Q: What does r2SCAN give for SrCuAuP in P4/nmm?
A: The wavelength of the dip in reflectivity is 410 nm and the R at the reflectance dip is 27 %.

Task: estimate the r2SCAN result for Ho2OsGe2 in C2/m.
Answer: wavelength of the dip in reflectivity 480 nm and R at the reflectance dip 41 %

Task: estimate the r2SCAN result for La4Pd12In in Im-3m.
Answer: wavelength of the dip in reflectivity 740 nm and R at the reflectance dip 44 %

Q: What does r2SCAN give for BaCuAl in Pnma?
A: The wavelength of the dip in reflectivity is 410 nm and the R at the reflectance dip is 42 %.

Task: estimate the r2SCAN result for LaHg2Cd in Fm-3m.
Answer: wavelength of the dip in reflectivity 470 nm and R at the reflectance dip 46 %

Q: What does r2SCAN+rVV10 give for La3BiS2 in P-3m1?
A: The wavelength of the dip in reflectivity is 600 nm and the R at the reflectance dip is 23 %.

Task: estimate the r2SCAN result for Zr2VZn in P4/mmm.
Answer: wavelength of the dip in reflectivity 470 nm and R at the reflectance dip 48 %

Task: estimate the r2SCAN result for ScCoC2 in P4/nmm.
Answer: wavelength of the dip in reflectivity 410 nm and R at the reflectance dip 40 %

Q: What does r2SCAN give for Ti2CSb in R-3m?
A: The wavelength of the dip in reflectivity is 450 nm and the R at the reflectance dip is 38 %.

Q: What does r2SCAN give for Mg4CuAg2 in R-3m?
A: The wavelength of the dip in reflectivity is 550 nm and the R at the reflectance dip is 63 %.

Task: estimate the r2SCAN result for HfZnGa in P63/mmc.
Answer: wavelength of the dip in reflectivity 430 nm and R at the reflectance dip 44 %

Task: estimate the r2SCAN+rVV10 result for LaScC in Pmmn.
Answer: wavelength of the dip in reflectivity 420 nm and R at the reflectance dip 39 %